First-principles data

| formula | symmetry | theory | remark | energy relative to the P3m1 order with 33% unlike pairs [meV/atom] |
|---|---|---|---|---|
| LiGeBiSe3 | Pm | r²SCAN+rVV10+SOC | doubtful: it includes the strain energy of another functional's geometry | 7.294 |